Calculated properties

| Compound | Space group | System | Functional | Work function [eV] |
|---|---|---|---|---|
| hexagonal SnRhLa(0001) surface | P-62m, no. 189 | terminated by Rh2Sn3 over La3Rh | r2SCAN | 4.79 |
| monoclinic Al4Zn2Ca3(20-1) surface | C2/m, no. 12 | terminated by Ca over Zn | r2SCAN | 2.44 |
| tetragonal RhMnSrGe2(001) surface | I-4m2, no. 119 | terminated by Sr over Ge | r2SCAN | 2.48 |
| CaAu5 | F-43m | (111) surface, ending in 3 Au over Ca | r2SCAN | 4.84 |
| orthorhombic V4SiC2(100) surface | Cmcm, no. 63 | terminated by V4SiC2 over V4SiC2 | r2SCAN | 3.95 |
| cubic Co20Mn3B6(110) surface | Fm-3m, no. 225 | terminated by Mn3Co6B2 over Co | r2SCAN | 4.36 |
| Y2Ni2Sn | Immm | (011) surface, ending in YNi over Sn | r2SCAN | 2.96 |
| tetragonal Rh4MgCa2Ge3(100) surface | P-4m2, no. 115 | terminated by CaMgRh2Ge over CaRh2Ge2 | r2SCAN | 3.69 |
| monoclinic PtNi3Si4(100) surface | P2_1/m, no. 11 | terminated by half a plane of Si over 2 Si | r2SCAN | 4.89 |
| tetragonal RuV8(110) surface | I4/mmm, no. 139 | terminated by 3 V over 3 V | r2SCAN | 4.91 |
| tetragonal AlGaMn(101) surface | P4_2/mmc, no. 131 | terminated by half a plane of Mn over 2 Ga | r2SCAN | 4.22 |
| HfNbC2 | R-3m | (10-11) surface, ending in C over Nb | r2SCAN | 5.38 |